Crystal & Space group & System & Functional & Remark & Result \\
\hline
Pd4Ti & I4/m & (001) slab, 3.8 Å thick film & mBEEF & - & density of electronic states g(E) within roughly 0.2 eV on either side of the Fermi level 0.818 states/eV per atom \\
CuGaLaNi & R3m & (11-20) slab, 6.3 Å thick film & MS-B86bl & - & density of electronic states g(E) within roughly 0.2 eV on either side of the Fermi level 0.780 states/eV per atom \\
TaTe6Zr2 & C2/m & - & DFT (LDA) & - & density of electronic states g(E) within roughly 0.2 eV on either side of the Fermi level 0.487 states/eV per atom \\
TiCo & - & (001) film, about 8 Å thick, with Ir for the outermost Co & BEEF-vdW & - & density of electronic states g(E) within roughly 0.2 eV on either side of the Fermi level 0.717 states/eV per atom \\
C4Hf3W & C2/m & - & r²SCAN+SOC & - & density of electronic states g(E) within roughly 0.2 eV on either side of the Fermi level 0.281 states/eV per atom \\
Al2GaHf3PdRh2 & Amm2 & (010) slab, 18.6 Å thick film & DFT-r2SCAN & - & density of electronic states g(E) within roughly 0.2 eV on either side of the Fermi level 0.559 states/eV per atom \\
Al3Ti2Zn & Cmmm & (100) slab, 3.8 Å thick film & vdW-DF3-opt1 & - & density of electronic states g(E) within roughly 0.2 eV on either side of the Fermi level 1.300 states/eV per atom \\
RhPt3 & R-3m & (11-20) surface, 6.9 Å film & vdW-DF-cx & - & density of electronic states g(E) within roughly 0.2 eV on either side of the Fermi level 1.870 states/eV per atom \\
CaGe2MnRu & I-4m2 & (100) slab, 4.0 Å thick film & DFT-r2SCAN & - & density of electronic states g(E) within roughly 0.2 eV on either side of the Fermi level 0.451 states/eV per atom; spin polarization around the Fermi energy 26.27 %; maximum local spin moment 3.835 μ_B \\
MgPdRhSc & - & (110) surface slab, thickness t ≈ 11 Å & DFT-HSE06 & - & density of electronic states g(E) within roughly 0.2 eV on either side of the Fermi level 0.343 states/eV per atom \\
IrNb5Rh4 & P4/mmm & (101) slab, 8.4 Å thick film & EV93 & doubtful & density of electronic states g(E) within roughly 0.2 eV on either side of the Fermi level 0.956 states/eV per atom \\
CN2Nb3 & P-62m & (10-10) slab, 17.8 Å thick film & DFT-r2SCAN & - & density of electronic states g(E) within roughly 0.2 eV on either side of the Fermi level 0.462 states/eV per atom \\
Al2Pd & Fm-3m & - & DFT-HSE06 & - & density of electronic states g(E) within roughly 0.2 eV on either side of the Fermi level 0.327 states/eV per atom; average electron speed at the Fermi level 12.56 10⁵ m/s \\
Nb2S & C2/m & (100) slab, 20.4 Å thick film & DFT-r2SCAN & - & density of electronic states g(E) within roughly 0.2 eV on either side of the Fermi level 0.533 states/eV per atom \\
In6Sc5Ti & Immm & (001) slab, 19.9 Å thick film & HISS & - & density of electronic states g(E) within roughly 0.2 eV on either side of the Fermi level 0.359 states/eV per atom; spin polarization around the Fermi energy 10.09 %; maximum local spin moment 1.679 μ_B \\
IrMnTaTi & - & (110) surface slab, around 9 angstroms thick, outermost iridium swapped out for palladium & DFT (LDA) & - & density of electronic states g(E) within roughly 0.2 eV on either side of the Fermi level 0.676 states/eV per atom \\
CoGe2Sr & R-3m & (11-20) slab, 8.0 Å thick film & vdW-DF-cx & - & density of electronic states g(E) within roughly 0.2 eV on either side of the Fermi level 0.877 states/eV per atom; spin polarization around the Fermi energy -1.37 % \\
V4AgGaC2 & P-6m2 & - & DFT-r2SCAN & - & density of electronic states g(E) within roughly 0.2 eV on either side of the Fermi level 0.527 states/eV per atom \\
Cs2H6NaSc & - & (110) surface slab, around 9 angstroms thick, outermost hydrogen swapped out for iodine & optB88-vdW & - & density of electronic states g(E) within roughly 0.2 eV on either side of the Fermi level 0.456 states/eV per atom \\
CoPd2 & I4/mmm & (001) slab, 5.5 Å thick film & DFT-r2SCAN & - & density of electronic states g(E) within roughly 0.2 eV on either side of the Fermi level 0.544 states/eV per atom; spin polarization around the Fermi energy -37.58 %; maximum local spin moment 2.269 μ_B \\
Pt5Ni4 & - & (001) film, about 8 Å thick ({210} on the underlying cubic axes), with Ir for the outermost Ni & DFT-PBEsol & - & density of electronic states g(E) within roughly 0.2 eV on either side of the Fermi level 1.505 states/eV per atom; spin polarization around the Fermi energy -19.01 %; maximum local spin moment 0.658 μ_B \\
TaVSi & P4/nmm & (100) surface, 12.3 Å film & r²SCAN+SOC & - & density of electronic states g(E) within roughly 0.2 eV on either side of the Fermi level 0.667 states/eV per atom \\
Co2PdPt & P4/mmm & - & DFT-PBEsol & - & density of electronic states g(E) within roughly 0.2 eV on either side of the Fermi level 1.157 states/eV per atom; spin polarization around the Fermi energy -70.20 %; VRH shear modulus G 115.1 GPa; VRH-averaged elastic modulus E 296.3 GPa; elastic constant C11 439.8 GPa; elastic constant C12 102.4 GPa \\
CuGdGe & P63/mmc & (11-20) slab, 6.3 Å thick film & DFT-HSE06 & - & density of electronic states g(E) within roughly 0.2 eV on either side of the Fermi level 0.429 states/eV per atom; spin polarization around the Fermi energy -7.99 %; maximum local spin moment 7.237 μ_B \\